Simulation summary

intermediate 1 for HF-assisted Si-N hydrolysis of Si(NH2)3-NH2 (Si3N4 cluster model) in water, 3 further explicit waters, etchant at 1 mol/L, associative path; at this point: adduct; ωB97M-V/SMD//B3LYP-D4; Si(central)–N(leaving) Wiberg index: 0.79; intrinsic atomic orbital (IAO) charge on the Si center: 1.72 e; intrinsic atomic orbital (IAO) charge of the departing nitrogen: -1.05 e; bond order (Wiberg) of the new Si–O linkage: 0.45
the third intermediate in the aqueous cleavage of the Si-N bond of Si(NHSiH3)(NH2)2-NHSiH3 (a cluster model of silicon nitride) by water (helped by H3PO4), 3 further explicit waters, etchant at 1 mol/L, associative path; at this point: adduct; ωB97M-V/SMD//B3LYP-D4; Si(central)–N(leaving) Wiberg index: 0.70; intrinsic atomic orbital (IAO) charge on the Si center: 1.74 e; intrinsic atomic orbital (IAO) charge of the departing nitrogen: -1.18 e; bond order (Wiberg) of the new Si–O linkage: 0.76
third intermediate in the aqueous cleavage of the Si-N bond of SiF3-NHSiH3 (a cluster model of silicon nitride) by HF2⁻, 3 further explicit waters, etchant at 1 mol/L, associative path; at this point: adduct; ωB97M-V/SMD//B3LYP-D4; Si(central)–N(leaving) Wiberg index: 0.44; intrinsic atomic orbital (IAO) charge on the Si center: 1.98 e; intrinsic atomic orbital (IAO) charge of the departing nitrogen: -0.95 e; bond order (Wiberg) of the new Si–O linkage: 0.45
fifth transition state in the aqueous cleavage of the Si-N bond of Si(NH2)3-N(SiH3)2 (a cluster model of silicon nitride) by water (helped by NH3), 3 further explicit waters, etchant at 1 mol/L, associative path; at this point: Si-N breaks; ωB97M-V/SMD//B3LYP-D4; Si(central)–N(leaving) Wiberg index: 0.23; intrinsic atomic orbital (IAO) charge on the Si center: 1.72 e; intrinsic atomic orbital (IAO) charge of the departing nitrogen: -1.15 e
second reaction intermediate of Si-N bond breaking in the wet etching of SiCN by aqueous OH⁻ (cluster model Si(OH)3-NHSi(CH3)3), 3 further explicit waters, etchant at 1 mol/L, associative path; at this point: adduct; ωB97M-V/SMD//B3LYP-D4; Si(central)–N(leaving) Wiberg index: 0.39; intrinsic atomic orbital (IAO) charge on the Si center: 1.84 e; intrinsic atomic orbital (IAO) charge of the departing nitrogen: -0.92 e
third transition state in the aqueous cleavage of the Si-N bond of Si(NH2)3-NH2 (a cluster model of silicon nitride) by water (helped by ethylenediamine), 3 further explicit waters, etchant at 1 mol/L, associative path; at this point: Si-N breaks; ωB97M-V/SMD//B3LYP-D4; Si(central)–N(leaving) Wiberg index: 0.20; intrinsic atomic orbital (IAO) charge on the Si center: 1.74 e; intrinsic atomic orbital (IAO) charge of the departing nitrogen: -0.81 e
third transition state in the aqueous cleavage of the Si-N bond of Si(OH)3-N(SiH3)2 (a cluster model of silicon nitride) by two HF, 3 further explicit waters, etchant at 1 mol/L, its parts already together, associative path; at this point: H transfer; ωB97M-V/SMD//B3LYP-D4; Si(central)–N(leaving) Wiberg index: 0.58; intrinsic atomic orbital (IAO) charge on the Si center: 1.88 e; intrinsic atomic orbital (IAO) charge of the departing nitrogen: -1.22 e
the intermediate in the aqueous cleavage of the Si-N bond of Si(NH2)3-NHSiH3 (a cluster model of silicon nitride) by HCl, 3 further explicit waters, etchant at 1 mol/L, its parts already together, associative path; at this point: adduct; ωB97M-V/SMD//B3LYP-D4; Si(central)–N(leaving) Wiberg index: 0.44; intrinsic atomic orbital (IAO) charge on the Si center: 1.62 e; intrinsic atomic orbital (IAO) charge of the departing nitrogen: -0.94 e; bond order (Wiberg) of the new Si–Cl linkage: 0.47